DFT results

| formula | symmetry | method | result |
|---|---|---|---|
| strontium aluminate | P2$_{1}$ | r2SCAN meta-GGA | ρ$_{calc}$ 3.56 g/cm³; formation energy with respect to competing phases -7 meV atom⁻¹; energy of cohesion 6.23 eV/atom |
| Ca$_{2}$ScO$_{3}$ | Immm | r2SCAN+rVV10 | ρ$_{calc}$ 3.83 g/cm³; formation energy with respect to competing phases 83 meV atom⁻¹; energy of cohesion 6.07 eV/atom; electronic density of states at the Fermi level N(E$_{F}$) 0.27 per eV per atom |